rev-vdW-DF2 run on Si(001)-2×1 with all other surface sites capped by H, band of the symmetric Si-H stretch of SiH3 bonded to Ge (one mode per cell) at the reacting site after the step SiH4(g) → SiH3* + H* (at the two atoms of one dimer (bare Si and bare Ge)), slab model with a cell area of 2.4 nm² (remark: the product may have lower forms) finished: harmonic frequency = 2128 cm⁻¹
r²SCAN+rVV10 run on α-cristobalite SiO₂(101) with a single-silanol density of 4.9 nm⁻², band of the O-H stretch of OH bonded to Hf and Si (one mode per cell) at the reacting site after the step O-HfCl3* + H2O → O-HfCl2(OH)* + HCl (earlier: HfCl4 binds at O-H and loses Cl as HCl), slab model with a cell area of 1.6 nm² (remark: such values missed their lab check in r2SCAN+rVV10; the product may have lower forms) finished: harmonic frequency = 3700 cm⁻¹, anharmonic vibrational frequency in the Morse approximation = 3511 cm⁻¹, harmonic freq. (deuterated, H → D) = 2693 cm⁻¹